DFT results

r2SCAN meta-GGA gives Ir1 K1 Te2 (P6_3/mmc, #194) a calculated energy band gap of 1.03 eV.

vdW-DF2 predicts that Ba1 Ga3 Zn1 (I-4m2, #119) has an atomic volume of 26.2 Å3/atom.